Interstitial O (2.1 Å into the monoclinic HfO2(001) from the electrode's outer plane; nearest its centre are O at 0.0 Å, Hf at 2.0 Å and Hf at 2.1 Å) in a stack of monoclinic HfO2(001) between Ti3AlC(001) electrodes was studied in PBEsol on r2SCAN geometries (remark: atoms' shifts narrowly missed their lab check; one small model of the interface; includes a wider rearrangement of the stack; the stack's own moments are left out), where its change in initial-state Hf 4f binding energy caused by the defect at one atom 2.0 Å from its centre equals -0.24 eV, its change in initial-state Hf 4f binding energy caused by the defect at one atom 2.1 Å from its centre equals 0.17 eV, its change in initial-state Ti 2p binding energy caused by the defect at one atom 2.4 Å from its centre equals 0.05 eV, its change in initial-state O 1s binding energy caused by the defect at one atom 2.6 Å from its centre equals -0.08 eV, its initial-state O 1s BE shift due to the defect for the atom with the lower of 2 distinct values 2.8 Å from its center equals -0.16 eV and its defect-induced O 1s XPS binding energy shift in the initial-state approximation for the one atom of the higher-valued of 2 types located 2.8 Å from the center of the defect equals -0.07 eV.